Calculations on hydrolytic Ge–O scission in aqueous acid (H3O⁺) of the Ge(OH)F2-OSiH3 cluster representing the oxide of SiGe (associative pathway, 3 additional explicit waters, etchant concentration 1 mol/L) with r2SCAN-D4/SMD//B3LYP-D4 (remark: this method missed its lab check; probably too high, as the hydronium must stay beside the bond) yield a G_rel of the 3rd intermediate (adduct, T = 25 °C, zero at isolated reactants) of 26.2 kJ mol⁻¹, a TS4 Gibbs energy ΔG referenced to the separate reactants at 25 °C (Ge–O bond rupture) of 45.4 kJ mol⁻¹ and a relative Gibbs energy of the post-reaction complex (25 °C, separated reactants as zero) of 28.2 kJ mol⁻¹.